Computed values

We ran TASK on an As dangling bond (backed by two Ga) with O in place of the As near the interface of Al2O3 on As-terminated GaAs(001) (0.7 Å into the GaAs from interface 1, the upper As-terminated (001) face of GaAs against Al2O3) (remark: one site in one model; shallow levels aren't counted) and found that its stable charge across the gap of GaAs is 0.00 e.